DFT results

BSi₂P in I4̄2d, No. 122 (at 4 GPa) was studied in DFT-r2SCAN, where its computed band gap equals 0.50 eV. Within AM05, Ga₂Ni₄ZrY in P6̄m2, No. 187 is found to have a density of states within about 0.2 eV of the Fermi level of 0.682 states/eV per atom.